Simulation summary

## monoclinic HfNbS2Te2 (P2/m, #10), 2D slab, 2-layer slab
DFT (PBEsol) results
WF: 4.80 eV

## trigonal Ag2Cu (P3m1, #156), platinum-for-silver substitution (site 6 of 6), 1 in every 24 substituted
HSE06 hybrid DFT results
ΔE_sub: -0.48 eV